Simulation summary

Cu6SnWSe8 [F-43m, no. 216] by r²SCAN (remark: signs depend on the cell's orientation) => piezoelectric stress coefficient (e14) -0.03 C/m²
KBi(SO4)Cl2 [P212121, no. 19] by r²SCAN (remark: signs depend on the cell's orientation) => piezoelectric stress coefficient (e14) -0.06 C/m², piezoelectric stress coefficient (e25) 0.15 C/m², piezoelectric stress coefficient (e36) 0.16 C/m²
ordered SnSe1.5S0.5 [Pm, no. 6] by r²SCAN+rVV10 and r²SCAN (remark: signs depend on the cell's orientation) => piezoelectric stress coefficient (e31) 0.00 C/m², piezoelectric stress coefficient (e32) -0.08 C/m², piezoelectric stress coefficient (e33) 0.07 C/m², piezoelectric stress coefficient (e35) -0.02 C/m²
Nb2O2(Se2O5)(SeO3)2 [Pc] by r²SCAN (remark: signs depend on the cell's orientation) => piezoelectric stress coefficient (e31) -0.01 C/m², piezoelectric stress coefficient (e32) 0.01 C/m², piezoelectric stress coefficient (e33) 0.37 C/m², piezoelectric stress coefficient (e35) 0.04 C/m²
Sn2P2Se6 (tin selenohypodiphosphate) [Pc, no. 7] by r²SCAN+rVV10 and r²SCAN (remark: signs depend on the cell's orientation) => piezoelectric stress coefficient (e11) -0.58 C/m², piezoelectric stress coefficient (e12) -0.62 C/m², piezoelectric stress coefficient (e13) -0.31 C/m², piezoelectric stress coefficient (e15) 0.51 C/m², piezoelectric stress coefficient (e24) 0.37 C/m², piezoelectric stress coefficient (e26) -0.22 C/m²
RbMgBO3 [P213, no. 198] by r²SCAN (remark: signs depend on the cell's orientation) => piezoelectric stress coefficient (e14) -0.01 C/m²
ordered Ba1.5Sr0.5MgSi2O7 [Cm, no. 8] by r²SCAN (remark: signs depend on the cell's orientation) => piezoelectric stress coefficient (e11) 0.06 C/m², piezoelectric stress coefficient (e12) 0.04 C/m², piezoelectric stress coefficient (e13) 0.10 C/m², piezoelectric stress coefficient (e15) -0.04 C/m², piezoelectric stress coefficient (e24) 0.10 C/m², piezoelectric stress coefficient (e26) 0.05 C/m²
BaGe2As2 [P42mc, no. 105] by r²SCAN+rVV10 and r²SCAN (remark: signs depend on the cell's orientation) => piezoelectric stress coefficient (e15) -0.04 C/m², piezoelectric stress coefficient (e31) 0.04 C/m², piezoelectric stress coefficient (e33) 0.03 C/m²
CdBe2Se3 [Fdd2, no. 43] by r²SCAN (remark: signs depend on the cell's orientation) => piezoelectric stress coefficient (e15) 0.06 C/m², piezoelectric stress coefficient (e24) 0.00 C/m², piezoelectric stress coefficient (e31) 0.02 C/m², piezoelectric stress coefficient (e32) -0.03 C/m², piezoelectric stress coefficient (e33) 0.01 C/m²
Zr2FeNiSb2 [R3m, no. 160] by r²SCAN (remark: signs depend on the cell's orientation) => piezoelectric stress coefficient (e15) 0.18 C/m², piezoelectric stress coefficient (e22) 0.47 C/m², piezoelectric stress coefficient (e31) 0.26 C/m², piezoelectric stress coefficient (e33) -0.08 C/m²
Mg2InMoO6 [P1] by r²SCAN+U and HSE06 (remark: signs depend on the cell's orientation) => piezoelectric stress coefficient (e31) 0.03 C/m², piezoelectric stress coefficient (e32) 0.14 C/m², piezoelectric stress coefficient (e33) -0.12 C/m², piezoelectric stress coefficient (e34) 0.12 C/m², piezoelectric stress coefficient (e35) 0.51 C/m², piezoelectric stress coefficient (e36) -0.32 C/m²
ZnCrSF5 [P1, no. 1] by r²SCAN+U and HSE06 (remark: signs depend on the cell's orientation) => piezoelectric stress coefficient (e31) -0.10 C/m², piezoelectric stress coefficient (e32) -0.10 C/m², piezoelectric stress coefficient (e33) -0.27 C/m², piezoelectric stress coefficient (e34) -0.06 C/m², piezoelectric stress coefficient (e35) 0.06 C/m², piezoelectric stress coefficient (e36) 0.02 C/m²
TiVO3 [R3c, no. 161] by r²SCAN+U and HSE06 (remark: signs depend on the cell's orientation) => piezoelectric stress coefficient (e15) -2.31 C/m², piezoelectric stress coefficient (e22) -0.60 C/m², piezoelectric stress coefficient (e31) -1.57 C/m², piezoelectric stress coefficient (e33) -2.11 C/m²
(NH4)2VOF4 [Pna21] by r²SCAN+U+rVV10 and HSE06 (remark: signs depend on the cell's orientation) => piezoelectric stress coefficient (e15) 0.11 C/m², piezoelectric stress coefficient (e24) 0.21 C/m², piezoelectric stress coefficient (e31) 0.08 C/m², piezoelectric stress coefficient (e32) 0.10 C/m², piezoelectric stress coefficient (e33) 0.30 C/m²
TlNb2PS10 [Pc, no. 7] by r²SCAN+rVV10 and r²SCAN (remark: signs depend on the cell's orientation) => piezoelectric stress coefficient (e11) 0.27 C/m², piezoelectric stress coefficient (e12) -0.05 C/m², piezoelectric stress coefficient (e13) 0.08 C/m², piezoelectric stress coefficient (e15) 0.02 C/m², piezoelectric stress coefficient (e24) 0.07 C/m², piezoelectric stress coefficient (e26) -0.13 C/m²
ScRuSbO6 [P42nm, no. 102] by r²SCAN and HSE06 (remark: signs depend on the cell's orientation) => piezoelectric stress coefficient (e15) 0.21 C/m², piezoelectric stress coefficient (e31) 0.40 C/m², piezoelectric stress coefficient (e33) -0.23 C/m²
WTeSe [P-6m2, no. 187] by r²SCAN+rVV10 and r²SCAN (remark: signs depend on the cell's orientation) => piezoelectric stress coefficient (e22) 0.05 C/m²
Ba2ZnHfS5 [Cmc21, no. 36] by r²SCAN+rVV10 and r²SCAN (remark: signs depend on the cell's orientation) => piezoelectric stress coefficient (e15) -0.07 C/m², piezoelectric stress coefficient (e24) -0.09 C/m², piezoelectric stress coefficient (e31) -0.13 C/m², piezoelectric stress coefficient (e32) 0.11 C/m², piezoelectric stress coefficient (e33) 0.12 C/m²
half-Heusler ScRhTe by r²SCAN (remark: signs depend on the cell's orientation) => piezoelectric stress coefficient (e14) -0.25 C/m²
C5H4MnN2O5 [P21, no. 4] by r²SCAN+rVV10 and HSE06 (remark: signs depend on the cell's orientation) => piezoelectric stress coefficient (e14) -0.01 C/m², piezoelectric stress coefficient (e16) 0.04 C/m², piezoelectric stress coefficient (e21) 0.11 C/m², piezoelectric stress coefficient (e22) 0.17 C/m², piezoelectric stress coefficient (e23) -0.08 C/m², piezoelectric stress coefficient (e25) 0.04 C/m²
MnS3O9 [Cc, no. 9] by r²SCAN+U and HSE06 (remark: signs depend on the cell's orientation) => piezoelectric stress coefficient (e31) 0.06 C/m², piezoelectric stress coefficient (e32) -0.20 C/m², piezoelectric stress coefficient (e33) -0.33 C/m², piezoelectric stress coefficient (e35) 0.17 C/m²
BaBi2F12 [P1, no. 1] by r²SCAN+rVV10 and r²SCAN (remark: signs depend on the cell's orientation) => piezoelectric stress coefficient (e21) 0.05 C/m², piezoelectric stress coefficient (e22) 0.02 C/m², piezoelectric stress coefficient (e23) 0.11 C/m², piezoelectric stress coefficient (e24) -0.23 C/m², piezoelectric stress coefficient (e25) -0.16 C/m², piezoelectric stress coefficient (e26) 0.04 C/m²
AuAl5Te8 [P-42m, no. 111] by r²SCAN+rVV10 and r²SCAN (remark: signs depend on the cell's orientation) => piezoelectric stress coefficient (e14) -0.07 C/m², piezoelectric stress coefficient (e36) -0.14 C/m²
SrCaLaSbO6 [Pc, no. 7] by r²SCAN (remark: signs depend on the cell's orientation) => piezoelectric stress coefficient (e11) 0.24 C/m², piezoelectric stress coefficient (e12) 0.07 C/m², piezoelectric stress coefficient (e13) -0.04 C/m², piezoelectric stress coefficient (e15) 0.20 C/m², piezoelectric stress coefficient (e24) -0.21 C/m², piezoelectric stress coefficient (e26) 0.02 C/m²
Bi12GeO20 [I23, no. 197] by r²SCAN (remark: signs depend on the cell's orientation) => piezoelectric stress coefficient (e14) -1.08 C/m² [experimental value: piezoelectric coefficient e14 = 0.99 C/m² (cubic, single crystal)]
Zr2Pd2GaBi [I-42d, no. 122] by r²SCAN (remark: signs depend on the cell's orientation) => piezoelectric stress coefficient (e14) -0.19 C/m², piezoelectric stress coefficient (e36) -0.11 C/m²
ordered CuAlTe1.5Se0.5 [C2, no. 5] by r²SCAN+rVV10 and r²SCAN (remark: signs depend on the cell's orientation) => piezoelectric stress coefficient (e14) -0.02 C/m², piezoelectric stress coefficient (e16) 0.01 C/m², piezoelectric stress coefficient (e21) 0.01 C/m², piezoelectric stress coefficient (e22) 0.01 C/m², piezoelectric stress coefficient (e23) -0.01 C/m², piezoelectric stress coefficient (e25) -0.02 C/m²
Ag2HgSiTe3Se [Cm, no. 8] by r²SCAN+rVV10 and r²SCAN (remark: signs depend on the cell's orientation) => piezoelectric stress coefficient (e31) -0.05 C/m², piezoelectric stress coefficient (e32) -0.11 C/m², piezoelectric stress coefficient (e33) 0.08 C/m², piezoelectric stress coefficient (e35) -0.08 C/m²
ordered BeTe0.6Se0.4 [I-4m2, no. 119] by r²SCAN (remark: signs depend on the cell's orientation) => piezoelectric stress coefficient (e15) 0.28 C/m², piezoelectric stress coefficient (e31) 0.28 C/m²
Zn2MnTaO6 [P1, no. 1] by r²SCAN+U and HSE06 (remark: signs depend on the cell's orientation) => piezoelectric stress coefficient (e31) 0.99 C/m², piezoelectric stress coefficient (e32) 0.77 C/m², piezoelectric stress coefficient (e33) -0.93 C/m², piezoelectric stress coefficient (e34) -0.37 C/m², piezoelectric stress coefficient (e35) -0.17 C/m², piezoelectric stress coefficient (e36) -0.11 C/m²
CaCo3(CO3)4 [P1] by r²SCAN+U and HSE06 (remark: signs depend on the cell's orientation) => piezoelectric stress coefficient (e31) 0.01 C/m², piezoelectric stress coefficient (e32) -0.09 C/m², piezoelectric stress coefficient (e33) -0.14 C/m², piezoelectric stress coefficient (e34) 0.20 C/m², piezoelectric stress coefficient (e35) -0.13 C/m², piezoelectric stress coefficient (e36) -0.03 C/m²
HfFeIrAl [F-43m, no. 216] by r²SCAN (remark: signs depend on the cell's orientation) => piezoelectric stress coefficient (e14) -0.38 C/m²